Calculations on holes in rock-salt SrTe (space group Fm-3m) with HSE06 + spin-orbit coupling yield a Seebeck coefficient S at T = 900 K and doping concentration 1e+18 cm⁻³ of 606 μV K⁻¹, a Seebeck coefficient S at T = 900 K and doping concentration 1e+19 cm⁻³ of 408 μV K⁻¹, a Seebeck coefficient S at T = 900 K and doping concentration 1e+20 cm⁻³ of 219 μV K⁻¹ and a Seebeck coefficient S at T = 900 K and doping concentration 1e+21 cm⁻³ of 81 μV K⁻¹.
Calculations on hole carriers in IrSbP (space group P2_1/c) with r2SCAN + spin-orbit coupling (remark: The undoped crystal's own electrons and holes change the coefficient by 10 μV/K or more up to 10¹⁸ per cm³ at 900 K, and the second set's often at heavier doping and lower temperature too. Those values hang on the gap, and on giving electrons and holes the same relaxation time. r2SCAN usually makes a gap too narrow. HSE06 gives these bands a gap of 1.39 eV) yield a Seebeck coefficient S at T = 900 K and doping concentration 1e+18 cm⁻³ of 580 μV K⁻¹, a Seebeck coefficient S at T = 900 K and doping concentration 1e+19 cm⁻³ of 504 μV K⁻¹, a Seebeck coefficient S at T = 900 K and doping concentration 1e+20 cm⁻³ of 312 μV K⁻¹ and a Seebeck coefficient S at T = 900 K and doping concentration 1e+21 cm⁻³ of 139 μV K⁻¹.
Calculations on hole carriers in K2PdAs2 (space group Cmcm) with HSE06 + spin-orbit coupling yield a Seebeck coefficient S at T = 900 K and doping concentration 1e+18 cm⁻³ of 755 μV K⁻¹, a Seebeck coefficient S at T = 900 K and doping concentration 1e+19 cm⁻³ of 563 μV K⁻¹, a Seebeck coefficient S at T = 900 K and doping concentration 1e+20 cm⁻³ of 364 μV K⁻¹ and a Seebeck coefficient S at T = 900 K and doping concentration 1e+21 cm⁻³ of 164 μV K⁻¹.
Calculations on hole carriers in palmierite-type strontium orthovanadate with r2SCAN + spin-orbit coupling yield a Seebeck coefficient S at T = 900 K and doping concentration 1e+18 cm⁻³ of 854 μV K⁻¹, a Seebeck coefficient S at T = 900 K and doping concentration 1e+19 cm⁻³ of 656 μV K⁻¹, a Seebeck coefficient S at T = 900 K and doping concentration 1e+20 cm⁻³ of 457 μV K⁻¹ and a Seebeck coefficient S at T = 900 K and doping concentration 1e+21 cm⁻³ of 258 μV K⁻¹.
With HSE06 + spin-orbit coupling, we obtain for hole carriers in CaAgGaF6 (space group P-31c) (remark: The holes are so heavy that they may hop rather than move in bands, which the calculation assumes) a Seebeck coefficient S at T = 900 K and doping concentration 1e+18 cm⁻³ of 863 μV K⁻¹, a Seebeck coefficient S at T = 900 K and doping concentration 1e+19 cm⁻³ of 664 μV K⁻¹, a Seebeck coefficient S at T = 900 K and doping concentration 1e+20 cm⁻³ of 466 μV K⁻¹ and a Seebeck coefficient S at T = 900 K and doping concentration 1e+21 cm⁻³ of 266 μV K⁻¹.
Calculations on electrons in Na2CdSnS4 (space group I-4) with HSE06 + spin-orbit coupling yield a Seebeck coefficient S at T = 900 K and doping concentration 1e+18 cm⁻³ of -492 μV K⁻¹, a Seebeck coefficient S at T = 900 K and doping concentration 1e+19 cm⁻³ of -296 μV K⁻¹ and a Seebeck coefficient S at T = 900 K and doping concentration 1e+20 cm⁻³ of -125 μV K⁻¹.
With HSE06 + spin-orbit coupling, we obtain for hole carriers in caesium aluminium molybdate (space group P-3m1) a Seebeck coefficient S at T = 900 K and doping concentration 1e+18 cm⁻³ of 810 μV K⁻¹, a Seebeck coefficient S at T = 900 K and doping concentration 1e+19 cm⁻³ of 612 μV K⁻¹, a Seebeck coefficient S at T = 900 K and doping concentration 1e+20 cm⁻³ of 414 μV K⁻¹ and a Seebeck coefficient S at T = 900 K and doping concentration 1e+21 cm⁻³ of 227 μV K⁻¹.
With r2SCAN + spin-orbit coupling, we obtain for electrons as charge carriers in CaAg2Te2 (space group P-3m1) a Seebeck coefficient S at T = 900 K and doping concentration 1e+18 cm⁻³ of -416 μV K⁻¹, a Seebeck coefficient S at T = 900 K and doping concentration 1e+19 cm⁻³ of -228 μV K⁻¹ and a Seebeck coefficient S at T = 900 K and doping concentration 1e+20 cm⁻³ of -98 μV K⁻¹.
With HSE06 + spin-orbit coupling, we obtain for hole carriers in bismuth pyrotitanate (space group Fd-3m) a Seebeck coefficient S at T = 900 K and doping concentration 1e+18 cm⁻³ of 873 μV K⁻¹, a Seebeck coefficient S at T = 900 K and doping concentration 1e+19 cm⁻³ of 675 μV K⁻¹, a Seebeck coefficient S at T = 900 K and doping concentration 1e+20 cm⁻³ of 476 μV K⁻¹ and a Seebeck coefficient S at T = 900 K and doping concentration 1e+21 cm⁻³ of 276 μV K⁻¹.
Calculations on holes in KZn4Sb3O12 (space group R3) with HSE06 + spin-orbit coupling (remark: The holes are so heavy that they may hop rather than move in bands, which the calculation assumes) yield a Seebeck coefficient S at T = 900 K and doping concentration 1e+18 cm⁻³ of 887 μV K⁻¹, a Seebeck coefficient S at T = 900 K and doping concentration 1e+19 cm⁻³ of 688 μV K⁻¹, a Seebeck coefficient S at T = 900 K and doping concentration 1e+20 cm⁻³ of 490 μV K⁻¹ and a Seebeck coefficient S at T = 900 K and doping concentration 1e+21 cm⁻³ of 291 μV K⁻¹.
Calculations on hole carriers in C10H18O4Pb (space group P-1) with HSE06 + spin-orbit coupling yield a Seebeck coefficient S at T = 900 K and doping concentration 1e+18 cm⁻³ of 718 μV K⁻¹, a Seebeck coefficient S at T = 900 K and doping concentration 1e+19 cm⁻³ of 519 μV K⁻¹, a Seebeck coefficient S at T = 900 K and doping concentration 1e+20 cm⁻³ of 320 μV K⁻¹ and a Seebeck coefficient S at T = 900 K and doping concentration 1e+21 cm⁻³ of 115 μV K⁻¹.
With HSE06 + spin-orbit coupling, we obtain for hole carriers in K2SrCdSb2 (space group Pmc2_1) a Seebeck coefficient S at T = 900 K and doping concentration 1e+18 cm⁻³ of 379 μV K⁻¹, a Seebeck coefficient S at T = 900 K and doping concentration 1e+19 cm⁻³ of 391 μV K⁻¹, a Seebeck coefficient S at T = 900 K and doping concentration 1e+20 cm⁻³ of 209 μV K⁻¹ and a Seebeck coefficient S at T = 900 K and doping concentration 1e+21 cm⁻³ of 66 μV K⁻¹.